Formula	System	Functional	Remark	Core-level Al 2p3/2 binding energy (from the vacuum level of the adsorbate-free surface, calibrated to one measured line) [eV]
amorphous InGaZnO4 with 6.9 OH groups/nm²	Al atom (bonded to 3 Cl, and to O of the surface) of intact adsorbed AlCl3, coverage 0.86 per nm²	r2SCAN ΔSCF on r2SCAN+rVV10 geometries	its lab check passed, but had no case like this; one small patch, and a learned potential made the glass; the surface is metastable, as it has a lower form; its calibration, in a metal, may not carry over; a bond of the surface opens	79.48